Formula; Space group; System; Method; Remark; ¹¹⁵In isotropic hyperfine constant [MHz]; ¹¹⁵In dipolar hyperfine coupling T (A∥ = A_iso + 2T) [MHz]
bixbyite In2O3; Ia-3; Al on In's site, charge +1, spin 1/2, on the In site with 6 O at a mean 2.19 Å, about C2 symmetry, nucleus: In with 6 O at 2.13 to 2.25 Å, 4.21 Å from the atom with the most spin, mean of 2 alike; PBEsol on HSE06 geometries; the isotropic part lacks core polarization; -10.3; 0.46